Calculated properties

tetragonal IrRuO₄ (P4̄2₁m, tetragonal), Bi_Ru, 1 in 4 by GGA-PBEsol → substitutional energy 1.57 eV
tetragonal PbLi₂GeSe₄ (I4̄, tetragonal), Sn_Pb, 1 in 4 by SevenNet-l3i5 (machine-learned potential) → substitutional energy 0.43 eV